DFT results

compound	case	theory	share released [%]
SiO2 (ATS topology) at T = 355 K and p = 1 bar	10% SF6 in N2, emptied to 0.02 bar	VASP (PBE-D3)	32.7